First-principles data

## Al$_{4}$P$_{3}$Sb (Amm2)
PET-OMAD-S (machine-learned potential) results
mean lattice thermal conductivity at 300 K: 27.60 W/(m K)
mean lattice thermal conductivity at 300 K with a single isotope of each element: 27.93 W/(m K)

## YNi$_{2}$Al (P6$_{3}$/mmc)
MS-B86bl results
density of states within about 0.2 eV of the Fermi level: 0.571 states/eV per atom

## IrPS (P2$_{1}$3), +2.4% uniaxial strain along [001]
HSE06 results
remark: without LO-TO splitting
highest zone-center phonon: 486 cm⁻¹

## Y$_{3}$Lu$_{3}$WO$_{12}$ (R3)
BEEF-vdW results
energy of mixing from Y6WO12 and Lu6WO12 in the R-3 structure: 0.988 meV/atom